Crystal & System & Theory & Result \\
\hline
the product complex of the gas-phase ligand exchange Ti(N(CH3)2)4 + Al(CH3)2Cl → Ti(N(CH3)2)3Cl + Al(N(CH3)2)(CH3)2 & singlet & ωB97X-D3(BJ) & Ti-N distance (bond that the reaction breaks) 2.21 Å; Ti-N Mayer bond order (bond that the reaction breaks) 0.46; Al-Cl distance (bond that the reaction breaks) 4.74 Å; Al-Cl Mayer bond order (bond that the reaction breaks) 0.00; Ti-Cl distance (bond that the reaction forms) 2.34 Å; Ti-Cl Mayer bond order (bond that the reaction forms) 1.09 \\
Ti(OH)3-NHTi(OH)3 in water & starting structure, before any attack on the bond at the dash & B3LYP-D4/C-PCM & Ti-N distance (bond to the leaving group) 2.113 Å \\